We ran r²SCAN on LaAuGe (No. 187) and found that its shortest Au–Ge bond length is 2.56 angstrom and its shortest La–Au bond length is 3.33 angstrom.